Simulation summary

Crystal & System & Theory & Remark & Nuclear quadrupole coupling constant C_Q of ¹⁷O [MHz] & Electric-field-gradient (EFG) asymmetry η \\
\hline
reduced-density amorphous InGaZnO$_4$ (ρ = 4.75 g cm⁻³) & O atom (of a hydroxyl; neighbours Zn at 2.02 Å (which has 4 O), In at 2.09 Å (5 O); H at 0.982 Å; 0.98 Å from the defect) at interstitial H (charge -1; as a hydroxyl; nearest metals Zn at 2.4 Å, In at 2.6 Å, In at 2.6 Å, In at 2.9 Å and Zn at 3.2 Å) & HSE06 on r2SCAN geometries & such values missed their lab check; a learned potential made the glass; it may ionize in a larger cell; metals trap two of the electrons, and in HSE06 such forms are almost never as stable as charge +1 & -5.53 & 0.88 \\